First-principles data

Crystal  Space group  System  Method  Remark  Result  lab value
orthorhombic LiNbO3  Pna21, orthorhombic  (001) in-plane biaxial strain of +2.4%, no out-of-plane cell relaxation  HSE06@PBE  -  theoretical direct band gap 4.949 eV  unstrained LiNbO3 (R3c): smallest direct gap = 3.9 eV (single crystal, 298 K, direct transition)
Cu2InAlO4  C2/m  -  MS2  -  average electron effective mass 0.54 m0  -
2H-Si  -  -  SCC-DFTB (tight binding)  -  bulk modulus B 98 GPa  Si (diamond structure, Fd-3m): bulk modulus = 102 GPa (single crystal)
SnO2  P3121  -  DFT (r2SCAN)  doubtful: it includes the strain energy of another functional's geometry  relative energy vs. the P6222 polymorph -85.31 meV atom⁻¹  -
rhombohedral CaSnO3  R3m, rhombohedral  pressurized to 16 GPa  DFT (r2SCAN)  -  theoretical direct band gap 5.003 eV  -
trigonal Mo2NbN3  P-3m1, trigonal  -  AM05  -  density of states N(E) averaged over approximately E_F ± 0.2 eV 0.638 states/eV per atom  -
orthorhombic Pt5NiGe3Si  Amm2, orthorhombic  uniaxial strain ε = -2% along [100]  MACE-MPA-0 (machine-learned potential)  -  mean atomic volume 15.6 Å^3/atom  -
monoclinic SnSi2O6  C2, monoclinic  uniaxial strain ε = -1.5% along [100]  r²SCAN+D3(BJ)  -  theoretical band-gap energy 3.83 eV  -